{"compound": "a-HfO2 (6.7 OH/nm²)", "system": "reaction O-H* + Y(MeCp)3 → O-Y(MeCp)2* + MeCpH (Y(MeCp)3 = tris(methylcyclopentadienyl)yttrium) at a full inhibitor layer of butanethiol (bound by BuSH + OH* → C4H9S* + H2O; 3.3 per nm²), 10 Pa gas pressure, 1.19 nm² cell", "method": "transition-state theory on rev-vdW-DF2//r²SCAN+rVV10", "remark": "not checked against measurements; a spectator ligand has slipped on or left its metal; a surface atom is drawn up, over an unknown barrier; an unconfirmed saddle; crowded by its periodic images; one patch of a glass that a learned potential made; the separated products may be too high; with estimated vibrations", "log10 of the net rate per site in s⁻¹ at 150 °C, ignoring competing reactions": -18.4, "log10 of the net rate per site in s⁻¹ at 250 °C, ignoring competing reactions": -15.5, "log10 of the net rate per site in s⁻¹ at 350 °C, ignoring competing reactions": -13.5}